compound	space group	method	enthalpy of mixing ΔH_mix from the P4/nmm end members LaSnO and LaPbO [meV atom⁻¹]
La2SnPbO2	P4mm	HISS	2.726